DFT results

Al5PtRh4 [P4/mmm] by GGA-PBEsol (remark: without LO-TO splitting) → highest zone-center phonon frequency 401 cm-1